Relaxed structures from a DFT study of interstitial O near the interface of amorphous HfO2 on amorphous In3GaZn2O8

They can include metastable forms and reference structures, such as a clean host or a free molecule. Learned potentials proposed many of the starting structures, and made any amorphous part.

A periodic cell (Ga10Hf40In30O161Zn20, charge -2), relaxed in HSE06:
261
Lattice="11 0 0 0 11 0 0 0 26.6804" pbc="T T T"
O 7.958 0.978 0.033
O 4.148 5.741 0.351
In 1.797 9.133 0.356
O 4.935 0.115 0.586
Ga 0.848 4.076 0.715
In 9.708 1.802 0.948
O 10.483 5.438 0.906
O 3.675 8.406 0.947
Zn 5.082 1.953 1.116
O 0.194 7.85 1.135
O 7.042 5.373 1.435
O 7.202 9.683 1.504
Zn 6.892 7.471 1.558
In 9.667 9.366 1.83
In 1.978 0.932 1.868
O 0.629 2.558 1.869
O 0.779 10.214 1.906
O 1.894 5.065 1.97
In 4.955 9.616 2.088
Zn 7.247 0.511 2.155
In 3.667 6.576 2.177
Ga 0.658 6.451 2.349
O 8.719 7.483 2.302
O 3.571 2.203 2.435
In 8.888 5.264 2.377
O 9.244 0.36 2.463
O 6.458 2.353 2.527
Zn 5.952 4.198 2.465
O 9.191 3.197 2.792
O 5.379 7.639 2.907
O 3.139 10.483 3.031
O 2.032 7.395 3.188
Zn 2.987 3.857 3.251
O 4.584 5.048 3.46
O 5.808 10.838 3.631
O 10.534 5.837 3.679
In 1.561 9.292 3.739
Zn 4.218 0.946 3.885
Zn 7.763 2.435 3.99
In 10.993 3.47 4.022
O 10.349 9.172 3.963
O 7.851 5.582 4.278
O 0.623 1.393 4.359
In 9.959 0.175 4.515
In 9.158 7.434 4.513
In 5.758 6.58 4.729
O 1.869 3.996 4.792
O 8.04 0.703 4.98
O 7.235 8.084 5.064
In 6.629 9.964 5.346
O 3.458 1.367 5.557
O 7.051 3.088 5.71
O 9.788 3.69 5.691
O 3.79 6.905 5.7
O 1.846 9.28 5.792
Ga 8.078 4.649 5.884
In 1.506 1.176 6.265
In 2.592 5.256 6.252
O 6.269 5.476 6.397
O 4.724 9.716 6.36
O 10.65 0.033 6.545
O 9.877 7.856 6.469
Ga 3.344 8.466 6.557
Ga 4.231 0.409 6.935
Zn 5.482 3.578 6.894
Zn 0.244 9.147 6.921
In 7.621 1.436 6.967
O 7.435 10.38 7.233
O 5.556 1.563 7.426
O 3.805 4.231 7.529
O 8.755 5.284 7.514
O 1.008 5.5 7.514
In 10.552 3.97 7.69
O 2.708 0.295 7.934
O 0.832 2.258 7.949
Ga 9.128 7.04 7.89
O 9.068 2.296 8.106
Zn 6.392 6.025 8.2
O 2.852 8.085 8.299
In 10.301 0.557 8.574
O 7.533 7.554 8.74
O 6.32 4.054 8.847
O 0.456 9.723 8.844
Zn 1.458 6.718 8.99
In 7.017 9.65 9.096
O 10.373 7.008 9.267
Zn 5.42 1.312 9.432
Zn 2.126 1.918 9.366
In 2.59 9.778 9.522
In 4.301 4.449 9.562
O 5.002 10.382 9.589
O 9.026 10.027 9.747
O 7.281 1.238 9.761
In 8.015 3.338 9.768
O 10.03 4.216 9.809
O 5.272 6.399 9.842
O 3.977 2.438 9.905
Ga 10.48 8.776 10.244
O 2.655 5.64 10.253
O 10.421 1.183 10.525
O 2.299 0.427 10.748
O 1.29 8.002 10.705
Ga 9.789 5.889 10.767
In 7.001 7.039 10.995
In 3.772 7.169 11.119
O 1.641 2.948 11.189
O 8.001 5.251 11.174
O 6.624 9.051 11.159
In 8.527 0.562 11.265
O 9.152 7.643 11.326
O 3.546 9.127 11.536
Ga 5.144 10.111 11.547
In 10.605 3.013 11.599
O 8.511 2.688 11.785
Zn 0.748 0.364 11.859
In 3.55 1.907 11.931
O 4.037 4.053 12.111
In 2.022 4.768 12.106
O 10.789 9.668 12.079
O 5.407 0.871 12.228
O 10.866 5.224 12.162
O 5.392 6.738 12.546
In 1.309 8.302 12.771
Zn 8.039 4.198 12.916
O 8.051 10.67 13.03
In 9.117 8.777 13.085
O 10.814 1.496 13.16
O 2.582 6.573 13.157
Ga 4.965 5.085 13.275
O 2.61 0.994 13.558
O 5.2 9.839 13.655
O 6.383 4.09 13.805
O 1.216 3.906 13.938
O 10.691 7.476 13.858
Zn 5.867 8.035 13.984
O 7.725 7.71 14.083
Hf 6.35 0.41 14.216
Zn 3.375 10.357 14.325
O 9.201 4.569 14.416
Hf 10.968 5.562 14.374
O 2.238 8.76 14.613
Zn 9.791 0.715 14.714
Hf 1.187 2.01 14.695
O 4.309 5.294 15.004
O 5.212 1.926 15.097
Hf 3.114 6.99 15.332
O 8.065 0.471 15.38
O 0.496 10.932 15.372
Zn 8.291 6.715 15.577
O 10.446 2.425 15.668
O 4.881 7.966 15.666
Hf 5.817 3.901 15.788
O 1.48 5.88 15.806
O 2.458 2.373 16.225
O 10.006 5.941 16.245
O 5.851 10.753 16.162
O 3.122 10.716 16.268
O 7.484 2.819 16.383
O 6.947 5.457 16.38
Hf 9.267 3.859 16.451
Hf 1.383 9.716 16.671
Hf 4.34 1.211 16.852
O 7.636 7.94 17.05
O 2.445 7.819 17.186
Hf 5.797 8.93 17.197
Hf 7.789 0.934 17.316
O 4.634 3.401 17.33
O 10.792 8.287 17.354
O 0.15 4.117 17.596
O 9.473 10.7 17.642
Hf 0.667 6.418 17.653
Hf 2.033 3.324 17.912
O 9.248 2.097 18.224
O 8.64 4.668 18.215
O 5.952 1.287 18.31
Hf 7.097 6.037 18.347
Hf 9.054 8.819 18.326
O 5.316 7.395 18.437
O 1.309 10.674 18.44
O 4.492 9.901 18.508
O 7.225 10.033 18.483
O 3.369 1.879 18.662
O 2.208 5.194 18.703
O 0.91 2.13 19.099
Hf 10.506 0.567 19.207
O 5.978 4.823 19.28
Hf 10.054 3.689 19.448
Hf 5.221 3.035 19.482
O 10.695 5.881 19.494
O 8.365 7.209 19.49
Hf 3.677 8.136 19.489
O 1.554 7.729 19.715
O 10.077 9.495 19.933
Hf 5.908 10.717 19.992
Hf 2.515 0.65 20.066
O 6.814 2.487 20.521
O 4.529 1.029 20.688
O 9.847 1.926 20.677
Hf 1.529 5.797 20.651
O 8.727 4.51 20.751
O 3.635 6.603 20.791
O 2.742 9.712 20.753
O 5.105 9.047 20.869
O 0.663 0.186 20.962
O 0.49 3.972 21.001
O 4.284 3.7 21.158
Hf 9.299 6.37 21.164
Hf 0.733 9.062 21.207
O 7.339 10.669 21.325
O 2.323 1.889 21.694
O 0.095 7.059 21.819
Hf 0.348 2.115 22.044
Hf 7.463 3.524 22.032
O 8.03 7.638 22.079
O 6.355 5.186 22.434
Hf 4.291 5.531 22.485
O 2.127 5.553 22.52
Hf 4.191 2.093 22.612
Hf 4.007 9.117 22.63
Hf 8.21 9.553 22.62
O 10.194 9.561 22.658
O 2.061 8.521 22.839
O 4.285 0.023 23.098
O 8.824 5.39 23.104
O 5.094 7.431 23.174
O 6.246 2.295 23.261
O 8.898 2.629 23.276
O 4.146 3.849 23.634
O 0.621 0.642 23.7
O 0.452 3.189 23.784
Hf 7.163 6.64 23.799
Hf 1.509 6.888 23.99
O 8.6 10.95 24.243
O 7.367 8.686 24.267
O 3.203 1.758 24.549
Hf 9.76 4.176 24.492
O 3.366 6.026 24.458
Hf 10.454 10.276 24.645
Hf 7.537 1.716 24.728
O 3.984 9.214 24.81
O 0.053 5.772 24.905
O 0.092 8.366 24.867
O 6.165 0.203 25.025
O 5.784 5.764 25.071
Hf 1.199 1.875 25.235
Hf 4.158 0.114 25.293
O 8.118 3.513 25.51
O 8.43 6.323 25.509
Hf 3.955 4.268 25.575
Hf 4.362 7.375 25.736
O 2.22 7.553 25.795
Hf 7.273 9.813 26.088
O 10.839 0.571 26.161
O 10.641 3.133 26.188
Hf 10.111 7.106 26.162
O 2.21 3.508 26.251
Zn 6.898 4.759 26.302
O 5.408 3.172 26.372
O 9.238 9.161 26.378
O 2.353 0.201 26.464
O 6.122 8.166 26.517

A periodic cell (Ga20Hf80In60O321Zn40), relaxed in HSE06:
521
Lattice="11 11 0 -11 11 0 0 0 26.6804" pbc="T T T"
In 1.747 9.165 0.245
In -9.202 9.259 0.21
O 4.2 5.558 0.343
O 4.36 16.767 0.322
O -5.822 10.865 0.505
O 5.056 11.011 0.512
O -5.982 15.386 0.507
O 3.495 8.153 0.708
O -7.487 8.264 0.725
Ga 0.866 4.072 0.768
Ga 0.831 15.066 0.769
O -0.465 5.372 0.938
O -0.475 16.397 0.945
In -1.376 1.836 0.959
In -1.388 12.827 0.95
O 0.437 7.739 1.104
Zn -5.832 12.746 1.122
Zn 5.077 12.871 1.103
O 0.532 18.746 1.062
O -3.96 5.282 1.44
Zn -4.068 7.368 1.458
Zn 6.99 7.526 1.52
O -3.549 9.609 1.534
O 7.451 9.656 1.476
O -2.111 7.319 1.577
O -3.877 16.463 1.559
O -2.036 18.417 1.586
In -1.38 9.39 1.792
In -1.34 20.441 1.776
O 0.733 21.198 1.849
O 0.621 2.584 1.922
In 4.843 9.492 1.917
O 0.703 10.171 1.869
In -9.075 11.944 1.896
In 1.901 11.905 1.873
O 0.612 13.562 1.909
O 1.967 5.057 1.994
In -6.129 9.472 1.991
O 1.96 16.043 1.978
In 3.682 17.498 2.103
In 3.646 6.529 2.201
Zn -3.753 11.374 2.322
Zn 7.217 11.396 2.312
In -2.092 5.249 2.357
Ga 0.726 6.434 2.408
O -7.381 13.121 2.396
O 3.555 13.117 2.415
O -4.498 13.313 2.443
Zn -5.047 15.168 2.388
In -2.028 16.3 2.428
Ga 0.781 17.466 2.401
O -1.747 11.415 2.485
O 9.245 11.419 2.483
O 6.457 13.27 2.509
Zn 5.948 15.115 2.46
O -1.815 3.194 2.776
O -5.606 7.592 2.785
O 5.368 7.632 2.784
O -1.801 14.219 2.792
O -7.878 10.405 2.906
O 3.107 10.373 2.882
Zn 3.075 3.779 3.265
O 2.08 7.355 3.306
Zn 3.033 14.784 3.267
O 2.163 18.36 3.275
O 4.628 5.045 3.467
O 5.756 10.686 3.528
O 4.609 16.01 3.455
O -5.229 10.712 3.557
O -0.503 5.947 3.673
In 1.509 9.261 3.693
O -0.449 17.035 3.683
In 1.541 20.25 3.68
Zn 4.185 11.807 3.83
O -0.755 9.09 3.885
Zn -6.805 11.823 3.855
O -0.707 20.131 3.885
In 0.027 3.351 4.006
Zn 7.773 13.434 3.973
Zn -3.235 13.451 3.957
In 0.028 14.291 4.014
O -3.102 5.617 4.246
O 0.664 1.281 4.319
O 0.661 12.233 4.317
O -3.041 16.66 4.3
In -1.079 11.103 4.533
In 9.942 11.131 4.535
O 1.887 3.971 4.746
In -5.239 6.565 4.679
In 5.793 6.58 4.677
In -1.774 7.376 4.67
In -1.739 18.428 4.684
O 7.291 8.121 4.831
O 1.864 14.958 4.76
O -3.729 8.088 4.887
O -3.009 11.681 4.933
O 7.999 11.671 4.939
In -4.378 9.929 5.33
In 6.613 9.941 5.311
O -7.536 12.309 5.51
O 3.457 12.28 5.497
O -1.185 3.666 5.64
O -1.169 14.665 5.649
O 3.829 6.905 5.668
O -9.159 9.294 5.736
O 1.832 9.312 5.743
O -3.92 14.104 5.677
O 7.074 14.088 5.685
O 3.827 17.892 5.688
Ga -2.899 4.644 5.857
Ga -2.876 15.65 5.872
In 2.609 5.252 6.21
In 2.6 16.241 6.214
O -6.272 9.702 6.323
O 4.73 9.696 6.32
In -9.477 12.108 6.262
In 1.52 12.063 6.262
O -4.676 5.502 6.361
O -4.67 16.516 6.364
Ga -7.661 8.46 6.513
Ga 3.335 8.463 6.508
O -0.379 10.999 6.538
O 10.642 11.017 6.539
O -1.104 7.895 6.551
O -1.101 18.924 6.572
Ga -6.747 11.398 6.92
Ga 4.254 11.392 6.913
In -3.381 12.425 6.945
Zn -5.481 14.6 6.876
Zn 5.512 14.59 6.88
Zn 0.304 9.144 6.983
In 7.617 12.415 6.956
Zn 0.324 20.162 6.984
O -3.569 10.361 7.204
O 7.419 10.353 7.197
O -5.437 12.573 7.395
O 5.558 12.567 7.397
O 3.841 4.259 7.492
O -2.18 5.289 7.456
O 1.025 5.49 7.473
O 3.835 15.25 7.495
O -2.171 16.287 7.474
O 1.024 16.489 7.482
In -0.422 3.954 7.667
In -0.412 14.945 7.672
O 0.847 2.234 7.926
Ga -1.854 7.022 7.943
O -8.27 11.274 7.916
O 2.735 11.261 7.915
O 0.845 13.212 7.918
Ga -1.848 18.025 7.949
O -1.925 2.298 8.067
O -1.927 13.296 8.068
Zn -4.639 6.045 8.178
O 2.803 8.096 8.238
Zn -4.637 17.047 8.181
O 2.805 19.102 8.244
In -0.71 11.558 8.573
In 10.297 11.565 8.573
O -3.463 7.541 8.738
O 7.539 7.542 8.74
O -4.666 15.074 8.812
O 6.332 15.073 8.814
O 0.472 9.746 8.867
O 0.476 20.756 8.872
Zn 1.471 6.7 8.97
Zn 1.474 17.705 8.971
In -3.968 9.65 9.087
In 7.03 9.648 9.084
O -0.589 7.001 9.288
O -0.585 18.004 9.292
Zn -5.575 12.32 9.414
Zn 5.421 12.314 9.415
Zn -8.872 12.918 9.366
Zn 2.128 12.909 9.358
In 4.302 4.456 9.54
In -8.387 9.773 9.531
In 2.609 9.765 9.529
In 4.301 15.454 9.543
O -5.979 10.386 9.569
O 5.018 10.38 9.57
In -2.98 3.347 9.746
O -1.967 10.027 9.736
O 9.033 10.03 9.73
O -3.709 12.244 9.727
O 7.29 12.244 9.719
In -2.977 14.346 9.744
O -0.968 4.221 9.791
O -5.737 6.409 9.831
O 5.262 6.41 9.83
O -0.963 15.216 9.792
O -7.016 13.447 9.89
O 3.981 13.443 9.886
O 2.654 5.639 10.247
O 2.655 16.639 10.243
Ga -0.501 8.783 10.26
Ga -0.501 19.788 10.258
O -0.582 1.187 10.523
O -0.582 12.182 10.521
O 1.325 8.017 10.714
O -8.687 11.435 10.746
O 2.311 11.429 10.741
O 1.326 19.023 10.711
Ga -1.205 5.889 10.778
Ga -1.204 16.889 10.774
In -4.005 7.04 10.99
In 6.999 7.042 10.987
In 3.764 7.167 11.13
In 3.763 18.167 11.132
O 1.643 2.95 11.19
O -2.997 5.256 11.164
O -4.355 9.06 11.157
O 6.643 9.059 11.157
In 8.515 11.57 11.248
O 1.643 13.946 11.18
O -2.995 16.256 11.158
O -1.841 7.648 11.322
In -2.483 11.57 11.253
O -1.842 18.649 11.32
O -7.424 9.135 11.525
O 3.572 9.134 11.532
Ga -5.837 10.117 11.533
Ga 5.161 10.118 11.533
In -0.397 3.017 11.583
In -0.394 14.013 11.581
O -2.493 2.694 11.766
Zn -10.249 11.373 11.848
Zn 0.752 11.369 11.848
O -2.49 13.695 11.765
In -7.441 12.909 11.925
In 3.554 12.906 11.921
O 4.034 4.056 12.114
In 2.024 4.77 12.109
O -0.206 9.672 12.082
O 4.038 15.054 12.106
In 2.025 15.766 12.1
O -0.209 20.677 12.078
O -0.131 5.221 12.168
O -5.58 11.87 12.221
O 5.419 11.875 12.215
O -0.132 16.22 12.162
O -5.605 6.742 12.546
O 5.397 6.743 12.542
In 1.311 8.308 12.786
In 1.306 19.308 12.78
Zn -2.962 4.199 12.903
Zn -2.96 15.2 12.897
O -2.941 10.691 13.03
O 8.054 10.692 13.024
In -1.891 8.785 13.078
In -1.89 19.789 13.074
O -0.175 1.509 13.158
O 2.592 6.585 13.172
O -0.183 12.503 13.155
O 2.583 17.579 13.159
Ga 4.965 5.093 13.269
Ga 4.965 16.088 13.268
O -8.38 12.007 13.57
O 2.61 12 13.561
O -5.801 9.846 13.673
O 5.198 9.856 13.668
O -4.614 15.095 13.792
O 6.386 15.094 13.801
O -0.313 7.482 13.857
O 1.22 14.915 13.937
O -0.314 18.479 13.855
O 1.228 3.93 13.958
Zn -5.142 8.038 13.992
Zn 5.863 8.048 13.975
O -3.28 7.734 14.096
O 7.722 7.741 14.095
Hf -4.646 11.408 14.211
Hf 6.354 11.419 14.206
Zn -7.631 10.364 14.331
Zn 3.37 10.363 14.33
O -1.806 4.586 14.414
Hf -0.036 5.575 14.374
O -1.812 15.587 14.412
Hf -0.038 16.565 14.358
O -8.769 8.769 14.628
Hf 1.188 2.027 14.685
O 2.225 8.765 14.652
Zn -1.226 11.738 14.695
Zn 9.788 11.728 14.704
Hf 1.182 13.023 14.684
O 4.318 5.306 15.007
O 4.309 16.301 15.002
O -5.788 12.928 15.092
O 5.202 12.93 15.092
Hf 3.129 6.998 15.345
Hf 3.112 17.995 15.334
O -10.511 10.946 15.39
O 0.48 10.955 15.388
O -2.936 11.459 15.392
O 8.068 11.466 15.383
Zn -2.722 6.729 15.582
Zn -2.711 17.73 15.571
O -0.556 2.439 15.669
O -6.126 7.974 15.686
O 4.885 7.983 15.669
O -0.565 13.444 15.666
O 1.477 5.926 15.827
Hf -5.172 14.902 15.764
Hf 5.811 14.907 15.773
O 1.475 16.883 15.801
O -1.005 5.957 16.248
O -5.148 10.767 16.187
O 5.859 10.773 16.18
O -8.539 13.39 16.23
O 2.451 13.381 16.23
O -0.998 16.954 16.243
O -7.885 10.716 16.294
O 3.11 10.725 16.284
Hf -1.751 3.866 16.431
O -4.069 5.467 16.388
O -3.517 13.814 16.394
O 7.475 13.819 16.384
Hf -1.749 14.875 16.438
O -4.04 16.452 16.381
Hf -9.633 9.732 16.68
Hf 1.36 9.75 16.673
Hf -6.669 12.223 16.838
Hf 4.334 12.22 16.842
O 7.634 7.943 17.067
O -3.377 7.957 17.066
Hf -5.211 8.943 17.21
Hf 5.806 8.944 17.199
O 2.422 18.822 17.209
O 2.49 7.846 17.276
Hf -3.225 11.926 17.319
Hf 7.771 11.93 17.311
O -6.328 14.405 17.334
O 4.653 14.395 17.338
O -0.215 8.303 17.378
O -0.223 19.296 17.385
O 0.123 4.129 17.595
Hf 0.628 6.427 17.649
O 0.125 15.12 17.6
Hf 0.643 17.424 17.619
O -1.539 10.702 17.669
O 9.454 10.699 17.672
Hf 1.997 3.33 17.909
Hf 2.004 14.324 17.908
O -1.77 2.098 18.24
O -2.376 4.674 18.207
O -2.368 15.67 18.224
Hf -1.97 8.827 18.344
O -5.071 12.278 18.316
O 5.934 12.281 18.319
O -1.769 13.088 18.268
Hf -3.921 17.038 18.345
Hf -1.966 19.82 18.349
Hf -3.929 6.034 18.352
O 5.298 7.405 18.424
O -5.692 7.414 18.464
O 4.486 9.913 18.52
O -3.791 10.041 18.534
O 7.21 10.033 18.52
O -9.728 10.684 18.474
O 1.278 10.692 18.468
O -6.514 9.908 18.552
O 2.162 5.196 18.712
O -7.65 12.906 18.667
O 3.351 12.9 18.676
O 2.176 16.193 18.701
O 0.876 2.147 19.114
O 0.883 13.15 19.133
Hf -0.537 0.586 19.228
Hf -0.526 11.58 19.237
O -5.018 15.829 19.337
O 5.972 15.811 19.317
Hf -0.969 3.705 19.432
Hf 3.588 8.169 19.354
Hf -5.761 14.016 19.415
Hf 5.23 14.003 19.447
Hf -0.953 14.693 19.441
O -0.329 5.895 19.503
O -2.664 7.211 19.499
Hf -7.336 8.181 19.491
O -0.305 16.906 19.504
O -2.656 18.196 19.499
O 1.483 7.741 19.744
O 1.55 18.756 19.783
O -0.986 9.518 19.991
Hf -5.108 10.723 20.042
Hf 5.893 10.71 20.03
O -0.983 20.494 20
Hf -8.536 11.691 20.065
Hf 2.494 11.684 20.081
O -4.196 13.431 20.502
O 6.817 13.442 20.509
Hf 1.512 5.807 20.642
O 3.611 6.593 20.626
Hf 1.543 16.801 20.629
O -1.195 1.972 20.7
O -2.309 4.528 20.724
O 2.712 9.722 20.729
O 4.509 12.047 20.718
O -6.512 12.052 20.715
O -1.177 12.963 20.735
O 3.648 17.54 20.669
O -8.299 9.764 20.789
O -2.285 15.505 20.751
O 5.073 9.049 20.906
O 0.466 4.02 21.035
O -5.962 9.059 20.954
O -10.394 11.21 20.997
O 0.64 11.205 21.001
O 0.493 15.014 21.027
Hf -1.714 6.37 21.142
O -6.744 14.72 21.085
Hf -1.688 17.35 21.133
Hf 0.692 9.093 21.2
O 4.313 14.701 21.166
Hf 0.705 20.095 21.204
O -3.707 10.633 21.409
O 7.325 10.647 21.381
O 2.307 12.944 21.704
O -8.742 12.957 21.674
O 0.095 7.011 21.867
O 0.114 17.997 21.88
Hf -3.529 14.467 22.002
Hf 7.478 14.494 21.99
Hf 0.285 2.171 22.075
O -2.959 7.631 22.116
Hf 0.34 13.166 22.068
O -2.957 18.617 22.089
Hf 4.394 5.525 22.168
Hf 4.398 16.507 22.263
O -4.585 5.223 22.389
O -4.592 16.205 22.39
O 2.274 5.678 22.54
O 2.255 16.638 22.536
Hf 3.9 9.156 22.577
Hf -6.884 13.176 22.556
Hf -7.121 9.196 22.681
Hf 8.202 9.531 22.666
Hf -2.806 9.552 22.72
Hf 4.152 13.162 22.652
O 1.961 8.594 22.822
O -0.79 9.429 22.805
O -0.784 20.402 22.799
O 1.962 19.575 22.852
O -2.131 5.369 23.071
O 4.193 11.049 23.105
O -2.133 16.381 23.09
O -6.865 11.125 23.152
O -4.869 13.344 23.209
O -2.125 2.631 23.283
O -6.228 7.41 23.293
O 4.804 7.358 23.25
O 6.186 13.365 23.261
O -2.23 13.65 23.385
O 4.077 4.085 23.572
O 4.025 15.05 23.646
O 0.567 0.691 23.71
O 0.594 11.694 23.717
O 0.388 3.27 23.818
Hf -3.707 6.575 23.817
Hf 1.346 6.9 23.844
O 0.359 14.251 23.816
Hf -3.718 17.583 23.771
Hf 1.348 17.855 23.826
O 8.612 10.911 24.242
O -3.649 8.593 24.318
O 7.274 8.633 24.269
O -2.379 10.948 24.28
O -7.877 12.976 24.491
Hf -1.313 4.246 24.576
O 3.188 12.825 24.558
Hf -1.35 15.212 24.598
Hf -0.509 10.285 24.704
Hf 7.532 12.702 24.672
Hf -0.494 21.246 24.687
O 3.826 9.204 24.819
O -4.814 11.006 24.818
Hf -3.635 12.726 24.763
O -0.06 5.915 24.92
O -7.194 9.28 24.894
O 6.14 11.189 24.93
O -0.061 16.907 24.918
O -5.242 5.801 24.981
O 5.815 5.839 25.046
O 2.821 17.326 25.049
O 2.76 6.49 25.11
Hf 1.103 1.922 25.248
O 0.565 8.524 25.236
Hf 4.132 11.126 25.248
Hf 1.146 12.93 25.241
O 0.601 19.519 25.236
Hf -6.779 11.288 25.269
O -2.975 3.49 25.508
O -2.552 6.165 25.495
Hf 4.507 7.367 25.496
Hf -7.049 14.797 25.498
O -2.545 17.235 25.495
Hf -6.492 7.425 25.587
O -3.051 14.531 25.592
Hf 3.846 15.35 25.613
O -5.78 13.236 25.89
Hf -3.724 9.858 26.116
Hf 7.285 9.883 26.075
O -0.151 0.565 26.197
O -0.411 3.131 26.221
O -0.149 11.613 26.203
O -0.435 14.147 26.224
O -1.697 20.149 26.2
O 2.172 3.455 26.304
Zn -4.255 4.692 26.31
O -1.694 9.148 26.251
O 2.147 14.522 26.27
Hf -0.962 7.11 26.372
O 5.254 14.177 26.398
Zn -3.983 16.014 26.379
Hf -0.904 18.136 26.383
O 2.387 11.221 26.487
O -8.564 11.35 26.492
O -4.901 8.215 26.573
O 6.025 8.301 26.599
O 7.956 11.945 26.629
O -3.096 11.932 26.671
